Within HSE12s, a (110)-oriented surface of Sn₄RhLa₂ (Amm2, orthorhombic) (6.5 Å thin film) (remark: doubtful: it includes the strain energy of another functional's geometry) is found to have a surface energy σ of 0.83 J/m^2.
Within GGA-PBEsol, Ni₆Pt (R3̄, rhombohedral) is found to have a density of states N(E) averaged over approximately EF ± 0.4 eV of 1.484 states/eV per atom, a spin polarisation near the Fermi level of -59.69 % and a largest single-site spin moment (m_max) of 0.671 μB.
Within HISS, a (100)-oriented surface of ordered SrMg₀.₅Zn₀.₅Bi₂ (I4̄m2, tetragonal) (11.4 Å thin film) is found to have an E_vac − EF of 3.98 eV.
Within HSE06, a (110)-oriented surface of NiRhMg₄ (P4/mmm, tetragonal) (8.8 Å thin film) (remark: doubtful: it includes the strain energy of another functional's geometry) is found to have a surface energy σ of 1.25 J/m^2.
The (11-20) surface of Cd3Zn2S2Se3 (R3m) (8.2 Å film) was studied in PET-MAD-S 1.6 (machine-learned potential), where its surface energy σ equals 0.34 J/m^2.
Within GGA-PBEsol, boron incorporated on the germanium sublattice (site 2 of 2) in α-germanium nitride (1 in every 12 substituted) is found to have an energy of substitution of 0.49 eV.
IrHf₂ (I4/mmm, tetragonal) was studied in SG4, where its ΔEf equals -0.65 eV/atom.
A neutral Ga vacancy (4-fold site) in Sr2Pt4Ga3Bi (C222) (30-atom cell) was studied in GGA-PBEsol, where its density of states N(E) averaged over approximately EF ± 0.4 eV equals 0.487 states/eV per atom.